First-principles data

## TiCoSi in P4/nmm
LDA results
stiffness matrix element C33: 379.1 GPa
stiffness matrix element C44: 83.87 GPa
ν (Hill average): 0.281
aggregate compressional wave velocity VP: 7.454 km s⁻¹
shear sound speed (polycrystalline): 4.117 km s⁻¹
ΘD (elastic): 586.5 K

## La3CuN3 in P4/mmm
GGA-PBEsol results
stiffness matrix element C33: 289.1 GPa
stiffness matrix element C44: 46.37 GPa
ν (Hill average): 0.281
aggregate compressional wave velocity VP: 5.392 km s⁻¹
shear sound speed (polycrystalline): 2.974 km s⁻¹
ΘD (elastic): 382.0 K